DFT results

yttrium molybdate in #15; DFT-r2SCAN; B<sub>0</sub>: 79 GPa
Pd<sub>2</sub>Te in #62; DFT-r2SCAN; B<sub>0</sub>: 81 GPa
SrMg2Au4 in I4/mmm; DFT-r2SCAN; B<sub>0</sub>: 79 GPa
barium magnesium tantalate in #194; DFT-r2SCAN; B<sub>0</sub>: 119 GPa